Mg3ZnGa3Ge2 (P-62m) by r2SCAN meta-GGA → hyperbolic bandwidth 0.00 eV, interband ε_2 averaged over 800–2500 nm 31
Re2KO4F7 (P2/c) by r²SCAN+rVV10 → m_e* 6.20 mₑ